We ran PBEsol on monoclinic Ca5P8 in C2/m and found that its ΔH_f is -0.9 eV/atom.
We ran r²SCAN on rhombohedral Sr2Rh3Sn in R-3m and found that its ρ(300 K) is 33 μΩ cm.
We ran MACE-MPA-0 (machine-learned potential) on tetragonal HfTiNbGa in P4mm and found that its bulk elastic modulus is 128 GPa.
When BaZnH2O2At2 in Cm is calculated with HSE06, the volume per atom is 24 Å3/atom.
When rhombohedral Te2Se in R3m is calculated with r2SCAN0, the calculated band-gap energy is 1.4 eV.
When cubic MnGa4 in Im-3m (+1% biaxial strain parallel to (001)) is calculated with PBEsol, the magnetic moment is 0.0 Bohr magnetons per atom.
When hexagonal KBeSb in P-6m2 is calculated with LDA (VWN), the hole effective mass (harmonic mean over directions) is 0.309 m_e.
We ran HSE06+D3(BJ) on orthorhombic Hg2TeSe in Pmn21 and found that its ΔH_f is -0.2 eV/atom.
When orthorhombic Lu2InGaN4 in Amm2 is calculated with r2SCAN+D3(BJ)-ATM, the electron effective mass m* is 0.23 m_e.
When hexagonal SrAuAg in P-6m2 is calculated with PET-OMat-S (machine-learned potential), the ΔH_f is -0.5 eV/atom.
We ran PBEsol on hexagonal close-packed Al and found that its near-Fermi-level density of states (DOS, window half-width ≈ 0.4 eV) is 0.426 states/eV per atom.
When tetragonal Mo8SiGe3 in P422 is calculated with AM05, the calculated band-gap energy is 0.0 eV.
We ran PBEsol on tetragonal SrPdAl3 in I4mm (shear strain of +1.12% between the [001] and [110] directions) and found that its lowest ω_opt(Γ) (< 0 if imaginary) is 102.8 1/cm.
We ran PET-OMAD-S+D3(BJ) (machine-learned potential) on monoclinic AgCuCdGeSe2S2 in C2 and found that its isotropic aggregate V_S is 1.767 km/s and its elastic Debye temperature θ_D is 213.4 K.
When tetragonal AlInN2 in P-4m2 (uniaxial [100] strain of +2%) is calculated with r2SCANh, the calculated smallest direct gap is 2.113 eV. In the lab, Al0.5In0.5N (alloy, wurtzite, P63mc) shows an optical gap of 2.56 eV (film, sputtered on sapphire, degenerate n-type 10^20-10^21 cm-3, Burstein-Moss shifted).
We ran HISS on YSc2InN in P4/mmm and found that its volume per atom is 19 Å3/atom.
When orthorhombic Mg2Zn2S3Te in Amm2 (1 GPa) is calculated with PBEsol, the lowest ω_opt(Γ) (< 0 if imaginary) is 43.50 1/cm.
We ran r2SCAN+SOC on trigonal Ta2Nb2CN in P3m1 and found that its volume per atom is 14 Å3/atom.
When monoclinic Cu2SbPS8 in C2 is calculated with PET-OMAD-S+D3(BJ) (machine-learned potential), the modulus of rigidity (Hill average) is 8.98 GPa, the VRH Young's modulus is 23.81 GPa, the highest Γ-point phonon frequency of the simulation cell is 584.7 1/cm and the ν_VRH is 0.326.
We ran TM on cubic ZrV4W in F-43m and found that its near-Fermi-level density of states (DOS, window half-width ≈ 0.2 eV) is 1.531 states/eV per atom.
We ran LDA on monoclinic CdMg2S2O in Cm and found that its volume per atom is 19 Å3/atom.
We ran MACE-MPA-0 (machine-learned potential) on tetragonal RuNi3Al4 in P4/mmm and found that its modulus of rigidity (Hill average) is 85.94 GPa, its VRH Young's modulus is 221.4 GPa, its stiffness matrix element C11 is 253.4 GPa, its stiffness matrix element C12 is 139.6 GPa, its stiffness matrix element C13 is 129.1 GPa and its stiffness matrix element C33 is 264.9 GPa.
We ran MS-B86bl on monoclinic InAl2P2Sb in Cm and found that its ΔH_f is -0.4 eV/atom.
We ran PBEsol on Ti4NiAg in P4/mmm and found that its volume per atom is 15 Å3/atom.